First-principles data

monoclinic ordered YSc2.5Al0.5N4 (C2/m), O-for-N substitution (next to 4 Sc and 2 Y), 1 out of 16 by MACE-MPA-0 (machine-learned potential) -> substitution energy -3.61 eV
orthorhombic Al2AuMg8 (Immm), (001) surface, 7.1 Å thin film by HSE06 -> calculated band gap E_g 0.00 eV
monoclinic MgRb2Se4Zn2 (C2/m), Cu-for-Mg substitution, 1 out of 4 by PBEsol+D3 -> calculated E_gap (HOMO-LUMO) 0.232 eV
tetragonal Pt2Ta5V (P-4m2), Al-for-Pt substitution, 1 out of 8 by PBEsol -> substitution energy 0.71 eV
Zr3Nb2Ge3 (P63/mcm), neutral Zr-on-Nb antisite, 32-atom cell, from the pure elements by r2SCAN -> energy of formation -0.32 eV
tetragonal ordered Hf1.5Zr0.5Rh (P4/mmm), (110) surface, 4.6 Å thin film by PBEsol -> density of electronic states g(E) within roughly 0.2 eV on either side of the Fermi level 0.891 states/eV per atom
tetragonal ordered MgS0.8Se0.2 (I4/mmm) by r2SCAN -> lattice parameter a 3.722 Å, lattice parameter c 26.28 Å
monoclinic HfSi6TaZr (P2), neutral Hf on the Ta site, calculated in a cell of 36 atoms by r2SCAN -> average outward displacement of the defect's nearest neighbors 0.034 Å, displacement d_max of the most displaced host atom 0.043 Å
monoclinic CGe5Si2 (Cm) by r2SCAN -> lattice parameter a 12.52 Å, lattice parameter b 3.778 Å, lattice parameter c 6.568 Å
rhombohedral Mg4MnN8Ta3 (R-3m), neutral missing Mg atom (site 2 of 2), 32-atom cell, chemical potentials of the pure elements by HSE06 (remark: doubtful: it includes the strain energy of another functional's geometry) -> energy of formation 1.81 eV
MoBiO4 (Pnc2), neutral Bi-on-Mo antisite, 24-atom cell, from the pure elements by LDA (remark: doubtful: it includes the strain energy of another functional's geometry) -> energy of formation 1.30 eV
W4Mo4Cr (Fmmm), (010) surface, 14.0 Å film by HSE06 (remark: doubtful: it includes the strain energy of another functional's geometry) -> surface energy γ 3.60 J/m2
purple plague (AuAl2), Ga-for-Al substitution, 1 out of 16 by LDA (remark: doubtful: it includes the strain energy of another functional's geometry) -> substitution energy 0.36 eV
orthorhombic MgO3V (Cmcm), (110) surface, 14.0 Å thin film by N12-SX -> calculated band gap E_g 3.31 eV
tetragonal Fe5Ni2Pd2Pt (P4mm) by r2SCAN -> ΔH_f -0.13 eV atom⁻¹
BaNiSiGe (Pm) by r2SCAN -> average volume per atom 21.1 Å^3/atom
Ti6Bi2N (P-3m1), (0001) surface, 19.2 Å film by r2SCAN+rVV10+SOC -> vacuum work function 4.02 eV
rhombohedral Hf3N8TaTi4 (R-3m), neutral missing Ti atom (site 1 of 2), calculated in a cell of 32 atoms by r2SCAN -> density of electronic states g(E) within roughly 0.4 eV on either side of the Fermi level 0.319 states/eV per atom
hexagonal Cu2InMg (P63/mmc), (11-20) surface, 10.9 Å thin film by PET-OMAD-S (machine-learned potential) -> surface energy γ 1.11 J/m2
monoclinic ordered Zn1.5Hg0.5V2O7 (C2) by PBEsol -> onset of the high-absorption region (α ≥ 10/μm) 2.368 eV, reflectivity at 589 nm 25.45 %, real part of the complex refractive index at 589 nm 3.027, absorption index k at 589 nm 0.154, real part of the complex refractive index at 193 nm 1.742, absorption index k at 193 nm 1.542
trigonal Pd2Se6Te (P-31m), (11-20) surface, 10.1 Å thin film by HSE12s -> calculated band gap E_g 0.62 eV
tetragonal AuBi2Ca (P4/nmm), neutral missing Au atom, 32-atom cell, chemical potentials of the pure elements by SevenNet-0 (machine-learned potential) -> energy of formation 0.40 eV
tetragonal lead titanium oxide, Re-for-Pb substitution, 1 out of 8 by TM (remark: doubtful: it includes the strain energy of another functional's geometry) -> substitution energy 4.50 eV
SbInSeTe2 (R3m), sheet, 2 layers by LDA (remark: doubtful) -> electron affinity (EA) 4.47 eV
Ruddlesden-Popper Ba2O4Zr, C-for-O substitution (next to 2 Zr), 1 out of 20 by r2SCAN -> calculated widest DOS gap near the Fermi level E_F 1.200 eV, calculated E_gap (HOMO-LUMO) 1.200 eV
hexagonal AuIn3Rh2Y3 (P-62m), Cd-for-In substitution, 5.56% Cd-doped by WC -> density of electronic states g(E) within roughly 0.4 eV on either side of the Fermi level 0.637 states/eV per atom
rhombohedral CoIrNiRh (R3m) by MACE-MPA-0 (machine-learned potential) (remark: without LO-TO splitting) -> highest Γ-point phonon frequency 252 cm-1
trigonal As2Hg (P-3m1), (11-20) surface, 9.2 Å thin film by optB88-vdW -> ionisation energy 4.76 eV
chalcopyrite ZGP, Ga-for-Zn substitution, 1 out of 10 by r2SCAN+SOC -> calculated widest DOS gap near the Fermi level E_F 1.407 eV, calculated E_gap (HOMO-LUMO) 0.000 eV; vs expt.: undoped ZnGeP2 (I-42d): band gap = 2.2 eV
tetragonal Mn3TaV2 (P4/mmm), neutral missing vanadium atom, calculated in a cell of 24 atoms by r2SCAN (remark: doubtful) -> average outward displacement of the defect's nearest neighbors -0.024 Å, displacement d_max of the most displaced host atom 0.059 Å
monoclinic Co8NiPd2 (C2/m) by r2SCAN -> mean nearest-neighbour (NN) distance of palladium for a coordination number of 12 2.604 Å
PdSeS (P213) by PBEsol -> calculated band gap E_g 0.00 eV; vs expt.: PdSeS (PdS2 type): band gap = 0.65 eV